DFT results

When ZnAu₆Pt (I4/mmm, No. 139) is calculated with r2SCAN, the ΔH_f is -0.09 eV atom⁻¹.
We ran r2SCAN on FeWB₄ (P6̄m2, No. 187) and found that its density of states at the Fermi level is 0.22 per eV per atom.
When Sc₂CF₂ (R3̄m, No. 166) is calculated with r²SCAN+rVV10, the theoretical minimum direct energy gap is 1.66 eV.
When HfAc₂SrO₆ (R3, No. 146) is calculated with r2SCAN, the energy separation between the two highest valence bands is 0.07 eV.
When CoW₃P₆O₂₄ (R3, No. 146) is calculated with r²SCAN+U shifted to the HSE06 gap, the long-wavelength index of refraction is 1.97, the electronic dielectric constant is 3.89, the index of refraction at 589 nm is 1.90, the static electronic birefringence is 0.010, the 589 nm birefringence is 0.070 and the direct absorption onset at α = 1 μm⁻¹ is 1.32 eV.
We ran r2SCAN on Pt₉Mn₂Sc (P4/mmm, No. 123) and found that its shear modulus is 90.8 GPa, its elastic modulus (E) is 240 GPa, its lateral contraction ratio ν is 0.32, its ρ is 17.4 g/cc, its bulk modulus B is 224 GPa and its elastic anisotropy (universal index) is 0.34.
We ran r2SCAN on BeNi₃Ce₂Si₄ (P4̄m2, No. 115) and found that its d_NN(Ni–Si) is 2.31 Å, its d_NN(Be–Si) is 2.34 Å and its d_NN(Ce–Si) is 3.03 Å.
When YPbRbCl₆ (P3̄1c, No. 163) is calculated with r²SCAN shifted to the HSE06 gap+SOC, the direct absorption onset at α = 1 μm⁻¹ is 4.78 eV, the theoretical blueshift of the absorption onset from the bandgap is 0.05 eV, the direct absorption onset at α = 10 μm⁻¹ is 4.78 eV, the direct absorption coefficient at 589 nm is 0.00 per μm and the theoretical maximum power conversion efficiency of a 0.5 μm thick solar cell from direct absorption is 0.0 %.
When CaFeSnP₃O₁₂ (R3c, No. 161) is calculated with r²SCAN+U, the d_NN(P–O) is 1.51 Å, the d_NN(Fe–O) is 1.94 Å, the d_NN(Sn–O) is 2.00 Å and the d_NN(Ca–O) is 2.34 Å.
We ran r2SCAN on Ni₄Hf₃Si₂ (P6̄2m, No. 189) and found that its density of states at the Fermi level is 0.83 per eV per atom.
When La2ThPuSe4 (P2/m) is calculated with r²SCAN+rVV10, the d_NN(Pu–Se) is 2.95 Å, the d_NN(Th–Se) is 2.97 Å and the d_NN(La–Se) is 3.02 Å.
We ran r2SCAN on SrBi(BO3)2 (C2/c) and found that its unscreened free-carrier plasma energy ħω_p is 2.09 eV, its lowest of the three principal unscreened plasma energies is 0.28 eV, its lowest-energy plasmon is 1.13 eV, its interband transition threshold is 1.24 eV, its width of the transparency window above the plasmon is 0.12 eV and its absorptance averaged over the solar spectrum in the opaque limit is 81 %.
When Cs₂PtC₄N₄Cl₂ (C2/c, No. 15) is calculated with r2SCAN, the effective mass of electrons along the crystallographic b axis is 3.1 mₑ, the m_e* at 6° from the (100) plane normal is 4.3 mₑ and the m_e* at 6° from c is 6.2 mₑ.
We ran r2SCAN on V12Au3Al (Pmmm) and found that its closest V–V contact distance is 2.37 Å, its d_NN(V–Al) is 2.68 Å and its d_NN(V–Au) is 2.71 Å.
When Ir₂EuBa₃O₉ (C2/c, No. 15) is calculated with r2SCAN, the Ba 5d PDOS at E_F (states/eV/Ba atom) is 0.037, the Eu 5d PDOS at E_F (states/eV/Eu atom) is 0.024, the Eu 4f PDOS at E_F (states/eV/Eu atom) is 0.46, the Ir 5d PDOS at E_F (states/eV/Ir atom) is 0.84 and the O 2p PDOS at E_F (states/eV/O atom) is 0.17.
When Fe₂Pb₃F₁₂ (P1̄, No. 2) is calculated with r²SCAN+U, the hole effective mass m_h* at 8° from [010] is 4.8 mₑ, the m_h at 11° to [100] is 10 mₑ and the hole mass 8° off the ab-plane normal is 14 mₑ.